{"formula": "HfF(H2O)7³⁺ (aq)", "case": "snub disphenoid, spin singlet", "xc": "B3LYP-D4/C-PCM with no outer waters", "oxygen–hydrogen bond length for the most positive hydrogen [Å]": 0.973, "ZPE [kJ mol⁻¹]": 468.1, "ligancy of Hf": 8}
{"formula": "aqueous [Cd(C2H4O7P2)(H2O)4]²⁻", "case": "distorted octahedral, singlet, ligand bound by 2 phosphoryl O, protonated at alcohol O; ligand, in any protonation state: 1-hydroxyethane-1,1-diphosphonate", "xc": "B3LYP-D4/C-PCM with no outer waters", "oxygen–hydrogen bond length for the most positive hydrogen [Å]": 0.972, "ZPE [kJ mol⁻¹]": 476.9, "ligancy of Cd": 6}
{"formula": "aqueous HCO3⁻", "case": "singlet, protonated at O; ligand, in any protonation state: carbonate", "xc": "B3LYP-D4/C-PCM with no outer waters", "oxygen–hydrogen bond length for the most positive hydrogen [Å]": 0.972, "ZPE [kJ mol⁻¹]": 67.7}
{"formula": "aqueous [MoCl(OH)3(H2O)2]", "case": "distorted octahedral, triplet", "xc": "B3LYP-D4/C-PCM with no outer waters", "oxygen–hydrogen bond length for the most positive hydrogen [Å]": 0.973, "ZPE [kJ mol⁻¹]": 235.8, "ligancy of Mo": 6}
{"formula": "aqueous [Ru(H2PO4)(H2O)5]⁺", "case": "octahedral, singlet, ligand bound by 1 phosphoryl O, protonated at phosphoryl O ×2; ligand, in any protonation state: phosphate", "xc": "B3LYP-D4/C-PCM with no outer waters", "oxygen–hydrogen bond length for the most positive hydrogen [Å]": 0.973, "ZPE [kJ mol⁻¹]": 435.6, "ligancy of Ru": 6}
{"formula": "[Rh(OH)(H2O)5]2+ (solvent: water)", "case": "singlet with an octahedral ligand arrangement", "xc": "B3LYP-D4/C-PCM with no outer waters", "oxygen–hydrogen bond length for the most positive hydrogen [Å]": 0.975, "ZPE [kJ mol⁻¹]": 374.7, "ligancy of Rh": 6}
{"formula": "[BiCl2(H2O)6]⁺(aq)", "case": "snub disphenoid, spin singlet", "xc": "B3LYP-D4/C-PCM with no outer waters", "oxygen–hydrogen bond length for the most positive hydrogen [Å]": 0.972, "ZPE [kJ mol⁻¹]": 381.4, "ligancy of Bi": 8}
{"formula": "aqueous [Fe(C2H5O7P2)(OH)(H2O)3]⁻", "case": "octahedral, sextet, ligand bound by 2 phosphoryl O, protonated at alcohol O and phosphoryl O; ligand, in any protonation state: 1-hydroxyethane-1,1-diphosphonate", "xc": "B3LYP-D4/C-PCM with no outer waters", "oxygen–hydrogen bond length for the most positive hydrogen [Å]": 0.971, "ZPE [kJ mol⁻¹]": 481.6, "ligancy of Fe": 6}